Simulation summary

rhombohedral HgNiMn2O6 (space group No. 148) was studied in r²SCAN+U, where its shear modulus equals 43 GPa and its Young's modulus E equals 119 GPa. hexagonal MoTc6Ge (space group No. 187) was studied in r2SCAN meta-GGA, where its shear modulus equals 71 GPa and its Young's modulus E equals 198 GPa. Within r2SCAN meta-GGA, trigonal BaHgBi (space group No. 156) is found to have a shear modulus of 15 GPa and a Young's modulus E of 39 GPa. Within r2SCAN meta-GGA, hexagonal MgCdInAsSe2 (space group No. 186) is found to have a shear modulus of 20 GPa and a Young's modulus E of 53 GPa.